DFT results

tetragonal ZrO2, vanadium-on-Zr substitution by r2SCAN with HSE06 band edges (remark: less sure for a partly filled d or f shell; a charge may not be stable; the host's gap may be too narrow; this method missed its lab check) -> (0/+1) CTL above the VBM 3.00 eV, (0/+1) CTL below the CBM 2.71 eV, (-1/0) CTL above the VBM 3.12 eV, (-1/0) CTL below the CBM 2.58 eV